CGeSi2 in P3m1, neutral germanium on the carbon site (Ge_C) (site 2 of 2), 32-atom cell, from the pure elements by PET-OMAD-S (machine-learned potential) -> ΔE_f 0.6 eV
ordered In0.5Al0.5N in Cm, neutral nitrogen-site vacancy (V_N) (site 1 of 6), 36-atom cell, from the pure elements by DFT (PBEsol) -> ΔE_f 2.2 eV
Al4PAs3 in Amm2, neutral As vacancy (site 2 of 2), 32-atom cell, from the pure elements by r2SCAN+D3(BJ) (remark: doubtful: it includes the strain energy of another functional's geometry) -> ΔE_f 4.7 eV
Mo2ReS8Ta in Pmm2, neutral tantalum on the molybdenum site (Ta_Mo) (site 2 of 2), 24-atom cell, from the pure elements by vdW-DF2 (remark: doubtful: it includes the strain energy of another functional's geometry) -> ΔE_f -0.3 eV
wurtzite copper(I) hydride, neutral copper-site vacancy (V_Cu), 48-atom cell, Cu-rich by MACE-MPA-0 (machine-learned potential) -> ΔE_f -0.2 eV
CuPt-ordered Ga2AsSb in R3m, neutral Sb vacancy, 28-atom cell, from the pure elements by DFT (PBEsol) -> ΔE_f 2.2 eV
Mo2S3Se in Pm, neutral Se vacancy, 36-atom cell, from the pure elements by rVV10 -> ΔE_f 2.4 eV
ScAlN2 in Pna21, neutral Al vacancy, 32-atom cell, from the pure elements by r2SCAN+rVV10 (remark: doubtful: it includes the strain energy of another functional's geometry) -> ΔE_f 9.6 eV
Ge2HfO8Si in P2, neutral germanium-site vacancy (V_Ge) (site 2 of 2), 24-atom cell, from the pure elements by DFT-LDA (remark: doubtful: it includes the strain energy of another functional's geometry) -> ΔE_f 11.4 eV
iridium monosilicide (IrSi) in P2_13, neutral silicon-site vacancy (V_Si), 32-atom cell, Ir-rich by LAK (remark: doubtful: it includes the strain energy of another functional's geometry) -> ΔE_f 0.7 eV
ordered Hf0.25Zr0.75O2 in P1, neutral hafnium on the zirconium site (Hf_Zr) (site 3 of 3), 36-atom cell, from the pure elements by DFT (PBE) -> ΔE_f -0.3 eV
MoW6 in C2/m, neutral tungsten-site vacancy (V_W) (next to 2 Mo and 6 W), 28-atom cell, W-rich by r2SCAN meta-GGA -> ΔE_f 3.6 eV